baddeleyite-type HfO2, Hg atom occupying a Hf lattice site (Hg(Hf)), net spin 1 μB at charge -3 and 0 μB at charge -4, in a metastable form at charge -4 | HISS (remark: one charge is never the lowest (negative U); one vibration describes it poorly; the host also self-traps holes; such values missed their lab check) | free-to-bound emission linewidth at 0 K (hole capture in charge state -4) 0.45 eV
wurtzite GaN in P63mc, Ca on Ga's site next to a vacancy of N, net spin 1 μB at charge +1 and 0 μB at charge 0 | hybrid DFT (HSE06) (remark: such values missed their lab check) | luminescence band width at 0 K for capture of an electron by the defect with charge +1 0.41 eV
bixbyite In2O3 in Ia-3, cubic, In vacancy defect (Vac(In)), on the In site with 6 O neighbours at a mean 2.19 Å, net spin 1 μB at charge 0 and 0 μB at charge -1 | HISS (remark: one charge is never the lowest (negative U); the host also self-traps holes; such values missed their lab check) | free-to-bound emission linewidth at 0 K (hole capture in charge state -1) 0.55 eV
alpha-Al2O3 in R-3c, interstitial Ru, net spin 1 μB at charge +3 and 0 μB at charge +2, in a metastable form at charge +3 | hybrid DFT (HSE06) (remark: such values missed their lab check) | luminescence band width at 0 K for capture of an electron by the defect with charge +3 0.75 eV
Si, H at an interstitial site neighboring a Pt substitutional (H(i)–Pt(Si)), net spin 0 μB at charge +1 and 1 μB at charge 0 | DFT (r2SCAN) (remark: such values missed their lab check) | luminescence band width at 0 K for capture of an electron by the defect with charge +1 0.06 eV | free-to-bound emission linewidth at 0 K (hole capture in charge state 0) 0.05 eV
m-ZrO2, Hg atom occupying a Zr lattice site (Hg(Zr)), net spin 1 μB at charge -1 and 0 μB at charge -2 | DD-r²SCAN (remark: one charge is never the lowest (negative U); such values missed their lab check) | luminescence band width at 0 K for capture of an electron by the defect with charge -1 0.49 eV
4H-SiC in P63mc, hexagonal, Ag atom occupying a Si lattice site (Ag(Si)), on the hexagonal site of Si, net spin 2 μB at charge -1 and 1 μB at charge -2 | hybrid DFT (HSE06) (remark: the spin is unsure; such values missed their lab check) | luminescence band width at 0 K for capture of an electron by the defect with charge -1 0.32 eV | free-to-bound emission linewidth at 0 K (hole capture in charge state -2) 0.33 eV
beta-Si3N4, N vacancy defect neighboring a Si-on-N antisite (Vac(N)–Si(N)), on the N site with 3 Si neighbours at a mean 1.73 Å and the N site with 3 Si neighbours at a mean 1.74 Å, net spin 0 μB at charge +2 and 1 μB at charge +1, in a metastable form at charge +1 | DFT (r2SCAN) (remark: such values missed their lab check) | luminescence band width at 0 K for capture of an electron by the defect with charge +2 0.53 eV | free-to-bound emission linewidth at 0 K (hole capture in charge state +1) 0.53 eV
zinc-blende Si0.5Ge0.5 in F-43m, cubic, H at an interstitial site neighboring a Sb atom occupying a Si lattice site (H(i)–Sb(Si)), an ordered alloy, net spin 0 μB at charge +2 and 1 μB at charge +1, in a metastable form at charge +1 | hybrid DFT (HSE06) (remark: one charge is never the lowest (negative U); the pair isn't bound at some charges; such values missed their lab check) | luminescence band width at 0 K for capture of an electron by the defect with charge +2 0.09 eV | free-to-bound emission linewidth at 0 K (hole capture in charge state +1) 0.09 eV
rutile TiO2, Ag atom occupying a Ti lattice site (Ag(Ti)), net spin 1 μB at charge 0 and 0 μB at charge -1, in a metastable form at charge 0 | hybrid DFT (HSE06) (remark: the spin is unsure; depends on the cell's size; such values missed their lab check) | luminescence band width at 0 K for capture of an electron by the defect with charge 0 0.54 eV
α-quartz SiO2 in P3221, trigonal, Si vacancy defect (Vac(Si)), net spin 1 μB at charge -1 and 0 μB at charge -2, in a metastable form at charge -1 | DD-r²SCAN (remark: one charge is never the lowest (negative U); such values missed their lab check) | luminescence band width at 0 K for capture of an electron by the defect with charge -1 0.69 eV | free-to-bound emission linewidth at 0 K (hole capture in charge state -2) 0.69 eV
ZnO, N atom occupying an O lattice site (N(O)), net spin 1 μB at charge 0 and 0 μB at charge -1 | hybrid DFT (HSE06) (remark: this level is far from its measurements; such values missed their lab check) | free-to-bound emission linewidth at 0 K (hole capture in charge state -1) 0.37 eV
Ge, N-vacancy complex (Vac(Ge)–N(Ge)), net spin 1 μB at charge -2 and 0 μB at charge -3 | DD-r²SCAN (remark: depends on the cell's size; such values missed their lab check) | free-to-bound emission linewidth at 0 K (hole capture in charge state -3) 0.05 eV
hexagonal La2O3 in P-3m1, interstitial H, net spin 0 μB at charge +1 and 1 μB at charge 0 | hybrid DFT (HSE06) (remark: one charge is never the lowest (negative U); the host also self-traps holes; such values missed their lab check) | free-to-bound emission linewidth at 0 K (hole capture in charge state 0) 0.47 eV
monoclinic Ga2O3, N atom occupying an O lattice site (N(O)), on the O site with 3 Ga neighbours at a mean 1.91 Å, net spin 0 μB at charge +3 and 1 μB at charge +2, in a metastable form at charge +3 | hybrid DFT (HSE06) (remark: one charge is never the lowest (negative U); a lower electronic state was found; such values missed their lab check) | luminescence band width at 0 K for capture of an electron by the defect with charge +3 0.60 eV
CuAu-I ordered InGaAs2 in P-4m2, Pt on Ga's site, net spin 0 μB at charge +1 and 1 μB at charge 0 | HISS (remark: the spin is unsure; such values missed their lab check) | luminescence band width at 0 K for capture of an electron by the defect with charge +1 0.10 eV
2H-MoS2, Mo vacancy defect (Vac(Mo)), net spin 0 μB at charge 0 and 1 μB at charge -1 | DD-r²SCAN (remark: the spin is unsure; may be a broken-symmetry spin state; such values missed their lab check) | luminescence band width at 0 K for capture of an electron by the defect with charge 0 0.06 eV | free-to-bound emission linewidth at 0 K (hole capture in charge state -1) 0.05 eV
AlN, N-on-Al antisite (N(Al)), net spin 0 μB at charge 0 and 1 μB at charge -1, in a metastable form at charge -1 | DFT (r2SCAN) (remark: a lower electronic state was found; such values missed their lab check) | free-to-bound emission linewidth at 0 K (hole capture in charge state -1) 0.42 eV